Q: What does rVV10 give for ZrPtSb2Br2 in Pm?
A: The mean spacing of the layers is 7.191 Å.

Task: estimate the PBE+D3(BJ) result for monoclinic Sn2TeS2Se in Cm.
Answer: mean spacing of the layers 6.018 Å

Task: estimate the PBE+D3(BJ) result for monoclinic FeCoO4 in P2/m.
Answer: mean spacing of the layers 4.525 Å

Q: What does rev-vdW-DF2 give for monoclinic Ge2Sb4S3Te5 in Pm?
A: The mean spacing of the layers is 13.73 Å.

Task: estimate the rVV10 result for MgSn2GeO4 in Pm.
Answer: mean spacing of the layers 4.787 Å

Task: estimate the rev-vdW-DF2 result for MnSSe in P2/m.
Answer: mean spacing of the layers 5.635 Å

Task: estimate the r2SCAN+D3(BJ) result for Hf3Zr2S9Se in Cm.
Answer: mean spacing of the layers 5.912 Å

Task: estimate the PBE+D3(BJ) result for monoclinic NbWN2I2 in Cm.
Answer: mean spacing of the layers 5.909 Å

Task: estimate the PBE+D3(BJ) result for NbSSe in Pm.
Answer: mean spacing of the layers 6.055 Å

Task: estimate the PBE+D3(BJ) result for monoclinic TiSnS4 in C2/m.
Answer: mean spacing of the layers 5.580 Å

Q: What does rev-vdW-DF2 give for monoclinic Ge2SeTe in P21/m?
A: The mean spacing of the layers is 11.70 Å.

Task: estimate the PBE+D3(BJ) result for HfZrSe4 in C2/m.
Answer: mean spacing of the layers 6.051 Å